Formula	Case	Theory	Remark	Result
gas-phase reaction Ru(CO)4(py) → Ru(CO)4 + pyridine	py: pyridine	CCSD(T)//PBE0-D3(BJ)	-	bond dissociation enthalpy at 298 K 106.9 kJ/mol
the gas-phase reaction Zn(iPr-fmd)2 → Zn(iPr-fmd) + iPr-fmd	iPr-fmd: N,N'-diisopropylformamidinato	ωB97M-V//PBE0-D3(BJ)	not checked against measurements	bond dissociation enthalpy at 298 K 371.1 kJ/mol; ΔG_rxn at 298 K and 1 bar 306 kJ/mol; ΔG_rxn at 500 K and 1 bar 259 kJ/mol; ΔG_rxn at 700 K and 1 bar 212 kJ/mol